DFT results

Ir3PtAg in R3m (at 2.5 GPa) was studied in v2-sregTM, where its calculated band gap equals 0.00 eV. BeCd3S4 in I-42m was studied in HSE03, where its calculated band gap equals 2.51 eV. BaPbBr in R-3m was studied in vdW-DF3-opt1, where its calculated band gap equals 0.00 eV. BaCdTiSe4 in P2_1/m (+2% biaxial strain in the (100) plane, other dimensions held) was studied in HSE06, where its calculated band gap equals 2.30 eV. Within PBEsol, Sr4ZnO5 in I4 (on the lattice of Ca4ZnO5) is found to have a calculated band gap of 3.10 eV. Within HSE06, Li2Ge2S3 in C2/m is found to have a calculated band gap of 1.54 eV. Ti2Nb3Ru5 in P4/mmm was studied in rVV10, where its calculated band gap equals 0.00 eV. Within LDA, nickel diselenide in Pbca is found to have a calculated band gap of 0.00 eV. Within r²SCAN, C4H5N2O3P in P2_1/c (at 3 GPa) is found to have a calculated band gap of 2.66 eV. Within HSE06, zinc germanium dinitride in R-3m (remark: doubtful) is found to have a calculated band gap of 0.31 eV. When ZnGeN2 (orthorhombic, Pna21) is measured, the band gap is 3.3 eV (direct). Ti4C3O in Cmmm was studied in HSEsol, where its calculated band gap equals 0.00 eV. Hf4CP in I41md was studied in optB86b-vdW, where its calculated band gap equals 0.00 eV. Within PBEsol, Pb2GaNbO6 in Fm-3m is found to have a calculated band gap of 2.64 eV. Within HSEsol, CaZrSiGeO7 in P1 (-0.8% biaxial strain in the (001) plane) is found to have a calculated band gap of 6.36 eV. KPH in P1 was studied in HSE06, where its calculated band gap equals 2.80 eV. Within HSE06+D3, thiourea (thiocarbamide) in Pnma is found to have a calculated band gap of 4.58 eV. RaN2 in C2/c (-1.5% biaxial strain in the (010) plane) was studied in PBEsol, where its calculated band gap equals 0.00 eV. Pt10SnPb in Pmmm was studied in BEEF-vdW, where its calculated band gap equals 0.00 eV. Within PBEsol+DMFT, In2Ru in P4/mmm is found to have a calculated band gap of 0.00 eV. Ba2SbTaO6 in C2/m was studied in HSE06, where its calculated band gap equals 2.65 eV. Within PBEsol+D3(BJ), In3GaAl2N6 in Pm (Pm order with 50% unlike pairs) is found to have a calculated band gap of 0.89 eV. Within HSE12, Cu2Cr3SbS8 in R-3m (remark: doubtful) is found to have a calculated band gap of 0.24 eV. Within PBEsol, Hg3SbI3 in Pm is found to have a calculated band gap of 0.25 eV. Tc3Si2Te6 in P-31c was studied in HSE06 (remark: doubtful: a missing or small moment may come from starting with too little spin, or none), where its calculated band gap equals 0.00 eV.